According to hybrid DFT (HSE06), a Mg2In5Bi(100) slab (Pbam) (film thickness 6.8 Å) (remark: doubtful: the cells may differ in a second way, such as a distortion that only some of them made, so their differences needn't come from the stated change) has a work function of 4.1 eV. At the SevenNet-0 (machine-learned potential) level, Cd6SSe5 (P31m) shows a bulk modulus of 46 GPa. At the DFT (PBEsol) level, a neutral tin vacancy in La5Ag2Sn (I4/mcm) (relative to the pure elements, supercell of 32 atoms) shows a formation energy of 2.9 eV. According to DFT-LDA, Ir2CoPt (P4mm) (remark: doubtful) has a magnetic moment of 0.3 μB/atom. At the DFT (PBEsol) level, vanadium replacing manganese (14-fold site) in YMn8Fe4 (Immm) (1/16 substitution) (remark: doubtful) shows a lattice constant a of 4.604 Å, a lattice constant b of 8.139 Å, a lattice constant c of 8.129 Å, a mean distance from the doped site to its nearest neighbour of 2.226 Å and a change in volume per atom of 0.156 %. According to DFT (r2SCAN), Cu3Ag3Sn2Sb2 (Pm) has an elastic Debye temperature of 185.7 K. At the r²SCAN-L level, a neutral C vacancy in Si5C (P-3m1) (36-atom cell) shows a density of states within about 0.4 eV of the Fermi level of 0.146 states/eV per atom. At the r²SCAN+D3(BJ)-ATM level, CdGe2O5 (P-1) shows a formation energy of -1.7 eV/atom.